Calculated properties

formula, symmetry, case, method, remark, result
EuPbTe2, R-3m, "neutral point defect Pb_Eu, supercell size: 28 atoms", hybrid DFT (HSE06), -, net spin magnetisation per cell 42 μ_B; maximum spin magnetic moment on a single atom 6.729 μ_B
aluminum fluoride, Pm-3m, "neutral point defect H_i, supercell size: 32 atoms", PBEsol+D3(BJ), -, net spin magnetisation per cell 1 μ_B; maximum spin magnetic moment on a single atom 0.794 μ_B
CuPt-ordered In0.5Al0.5P, -, "neutral point defect V_In, supercell size: 28 atoms", optB88-vdW, -, net spin magnetisation per cell 0.989 μ_B; maximum spin magnetic moment on a single atom 0.609 μ_B
Li4H3O3Br, P21/m, "point defect Co_Li (site 1 of 3), with 12.5% cobalt", PBEsol+U, -, net spin magnetisation per cell 2 μ_B; maximum spin magnetic moment on a single atom 1.867 μ_B
ordered Mg0.25Zn0.75S0.75Te0.25, P3m1, "point defect Sb_Te, substituted fraction x = 1/4", DFT (PBEsol), "doubtful: the moment doesn't fit the electron count, so bands are partly filled on this k-mesh", net spin magnetisation per cell 0.556 μ_B; maximum spin magnetic moment on a single atom 0.088 μ_B
ScZnInO4, R3m, "neutral Zn vacancy, 28-atom cell", DFT (PBEsol), -, net spin magnetisation per cell 2 μ_B; maximum spin magnetic moment on a single atom 0.450 μ_B
ordered Sn0.25Si0.75, P3m1, "point defect P_Sn, substituted fraction x = 1/9", DFT (PBE), "doubtful: the moment doesn't fit the electron count, so bands are partly filled on this k-mesh", net spin magnetisation per cell 0.650 μ_B; maximum spin magnetic moment on a single atom 0.009 μ_B
AlBNP, P-6m2, "neutral point defect B_P, supercell size: 48 atoms", RPBE, -, net spin magnetisation per cell 0.004 μ_B; maximum spin magnetic moment on a single atom 0.001 μ_B
zinc sulfide, R3m, "neutral point defect V_Zn (site 1 of 4), supercell size: 32 atoms", LAK, "doubtful: the moment doesn't fit the electron count, so bands are partly filled on this k-mesh", net spin magnetisation per cell 0.959 μ_B; maximum spin magnetic moment on a single atom 0.138 μ_B
Y2Sc2AlPN4, Imm2, "neutral Y vacancy (site 2 of 2), 30-atom cell", BLYP, doubtful, net spin magnetisation per cell 0.000 μ_B; maximum spin magnetic moment on a single atom 0.001 μ_B
ordered Ge2.5Si0.5N4, F-43m, "point defect C_N (next to 4 Ge), substituted fraction x = 1/16", DFT (PBE), doubtful, net spin magnetisation per cell 0.492 μ_B; maximum spin magnetic moment on a single atom 0.115 μ_B
ordered ZnS0.6Se0.4, R3m, "point defect Ga_Zn (site 4 of 5), with 6.67% gallium", DFT-LDA, "doubtful: the moment doesn't fit the electron count, so bands are partly filled on this k-mesh", net spin magnetisation per cell 0.875 μ_B; maximum spin magnetic moment on a single atom 0.245 μ_B
CuIn2O4, Fd-3m, "neutral point defect O_i, supercell size: 28 atoms", DFT (PBE), -, net spin magnetisation per cell 1.999 μ_B; maximum spin magnetic moment on a single atom 0.557 μ_B
Li4H3ZnN3, Imm2, "C substituting for N (site 1 of 2), 16.7% C", PBE+D3(BJ), -, net spin magnetisation per cell 1 μ_B; maximum spin magnetic moment on a single atom 0.542 μ_B
alpha-germanium nitride, -, "neutral point defect V_Ge (site 2 of 2), supercell size: 28 atoms", DFT (PBE), -, net spin magnetisation per cell 4 μ_B; maximum spin magnetic moment on a single atom 0.316 μ_B
arsenic triselenide, -, "neutral point defect V_As (3-fold site) in a sheet, supercell size: 30 atoms", PW91, doubtful, net spin magnetisation per cell 0.000 μ_B; maximum spin magnetic moment on a single atom 0.000 μ_B
LuScSi2O7, C2, "point defect Cl_O (site 3 of 4), substituted fraction x = 1/21", DFT (PBEsol), -, net spin magnetisation per cell 1 μ_B; maximum spin magnetic moment on a single atom 0.192 μ_B
HfSnO4, Cmmm, "N substituting for O (next to 2 Hf and 1 Sn), under -0.8% of biaxial strain in the (010) plane ({110} on the underlying tetragonal axes), 12.5% N", mBJ, -, net spin magnetisation per cell 1 μ_B; maximum spin magnetic moment on a single atom 0.593 μ_B
LaYNb2O8, C2, "Ti substituting for Nb (site 2 of 2), 1 in 4", r2SCAN+D3(BJ), doubtful, net spin magnetisation per cell 1 μ_B; maximum spin magnetic moment on a single atom 0.176 μ_B
ordered GaSe0.75S0.25, P3m1, "point defect Hg_Ga (site 1 of 4), substituted fraction x = 1/16", vdW-DF-cx, doubtful, net spin magnetisation per cell 0.001 μ_B; maximum spin magnetic moment on a single atom 0.000 μ_B
ordered Ge0.25Si0.75O2, C2, "neutral point defect V_Si (site 2 of 2), supercell size: 24 atoms", DFT (PBEsol), -, net spin magnetisation per cell 4 μ_B; maximum spin magnetic moment on a single atom 0.562 μ_B
rock-salt barium telluride, Fm-3m, "neutral point defect V_Ba, supercell size: 32 atoms", DFT-LDA, doubtful, net spin magnetisation per cell 0.235 μ_B; maximum spin magnetic moment on a single atom 0.025 μ_B
CdZn2O3, P3m1, "point defect N_O (next to 4 Zn), with 8.33% nitrogen", DFT (PBE), -, net spin magnetisation per cell 0.995 μ_B; maximum spin magnetic moment on a single atom 0.349 μ_B
ordered BaZr0.5Ti0.5O3, Fm-3m, "neutral point defect V_Ti, supercell size: 40 atoms", revPBE, "doubtful: the moment doesn't fit the electron count, so bands are partly filled on this k-mesh", net spin magnetisation per cell 3.333 μ_B; maximum spin magnetic moment on a single atom 0.429 μ_B
CuAu-ordered In0.5Al0.5As, -, "neutral point defect Al_As, supercell size: 32 atoms", vdW-DF2, doubtful, net spin magnetisation per cell 0.136 μ_B; maximum spin magnetic moment on a single atom 0.039 μ_B
BaNiSe2, R-3m, "neutral point defect V_Se, supercell size: 32 atoms", DFT (PBE), -, net spin magnetisation per cell 4.005 μ_B; maximum spin magnetic moment on a single atom 1.222 μ_B
carbon, Fmmm, "neutral point defect H_i, supercell size: 24 atoms", HSEsol, doubtful, net spin magnetisation per cell 1 μ_B
ordered Sn0.5Si0.5C, P-4m2, "neutral point defect V_Si, supercell size: 32 atoms", MS2, -, net spin magnetisation per cell 3.994 μ_B; maximum spin magnetic moment on a single atom 0.372 μ_B
wadsleyite (magnesium orthosilicate), -, "neutral point defect V_Mg (site 2 of 3), supercell size: 28 atoms", DFT (PBEsol), -, net spin magnetisation per cell 2 μ_B; maximum spin magnetic moment on a single atom 0.520 μ_B
manganese sulfide, R-3m, "point defect P_S, substituted fraction x = 1/14", DFT (PBEsol), doubtful, net spin magnetisation per cell 0.000 μ_B; maximum spin magnetic moment on a single atom 3.991 μ_B
Sn3Ge2SiN8, Pm, "V substituting for Sn (site 1 of 3), 11.1% V", DFT-LDA, "doubtful: the moment doesn't fit the electron count, so bands are partly filled on this k-mesh", net spin magnetisation per cell 0.889 μ_B; maximum spin magnetic moment on a single atom 0.878 μ_B
RbLi2H3, P-3m1, "point defect Mg_Li, substituted fraction x = 1/8", hybrid DFT (HSE06), doubtful, net spin magnetisation per cell 0.000 μ_B; maximum spin magnetic moment on a single atom 0.000 μ_B